Calculated properties

## decomposition of adsorbed BOC(CF3)(CHC(CF3)(O)) to adsorbed hexafluoroacetylacetonate and an adsorbed boron atom on Ir(111), hfac: hexafluoroacetylacetonate
optB88-vdW//rev-vdW-DF2 results
remark: not checked against measurements
reaction energy E_rxn, non-interacting separate adsorbates: 0.97 eV

## the reaction SiHCl3* → SiHCl2* + Cl* on Mo(111)
optB88-vdW//rev-vdW-DF2 results
remark: not checked against measurements
reaction energy E_rxn, non-interacting separate adsorbates: -2.82 eV

## zinc-blende BN, N-site Cl
DFT-HSE06 results
minimum Cl–B interatomic distance in charge state +2: 1.86 angstrom
off-centre displacement of the Cl atom at charge +2: 0.00 angstrom
minimum Cl–B interatomic distance in charge state +1: 1.83 angstrom
off-centre displacement of the Cl atom at charge +1: 0.01 angstrom
minimum Cl–B interatomic distance in charge state 0: 1.82 angstrom
off-centre displacement of the Cl atom at charge 0: 0.03 angstrom

## gas-phase reaction AuMe3(thf) → AuMe3 + THF, thf: tetrahydrofuran
PBE0-D3(BJ) results
remark: this method missed its lab check
bond dissociation enthalpy (BDE) at 298 K: 73.9 kJ mol⁻¹
reaction entropy at 298 K and 1 bar: 170 J/(mol K)

## ZrO2:Al,Sc (P21/c monoclinic), Al on 3.12% and Sc on 3.12% of cation sites, compensating vacancies on 1.56% of O sites, stress-free, Zr30AlScO63 SQS supercell, one configuration
r2SCAN+rVV10 results
effective CN of Al: 4.9
mean bond length at Al sites: 1.906 angstrom
effective CN of Zr: 6.7
mean bond length at Zr sites: 2.138 angstrom
effective CN of Sc: 6.5
mean bond length at Sc sites: 2.156 angstrom

## monoclinic HfO2 (P21/c), interstitial Fe, charge 0, spin 1, about C1 symmetry, nucleus: O with 4 Hf at 2.16 to 2.32 Å and 1 Fe at 2.41 Å, 2.41 Å from the atom with the most spin
DFT-HSE06 results
remark: the sign means little, as η is near 1
e²qQ/h for ¹⁷O: 0.76 MHz
EFG asymmetry parameter η: 0.95

## 8-formula-unit anatase TiO2 supercell with 4 Hf substituted for Ti, single SQS, zero stress, space group P21, ideal anatase axes with a ≤ b
r2SCAN+rVV10 results
remark: not checked against measurements; the cell is polar, so this may be a frozen ferroelectric's response; includes local shifts around the defects
P_ion (formal charges): 3.0 μC/cm²

## a-In-Ga-O (In:Ga = 2:1) containing an H_i defect, 180-atom model no. 5, EF = E_CBM, chemical potential from ½H2
HISS results
remark: a learned potential made the glass; the activation energy is too high, to judge by measurements; the highest saddle's energy is only estimated
sum of the lowest formation energy and the long-range migration barrier, charge +1: 0.26 eV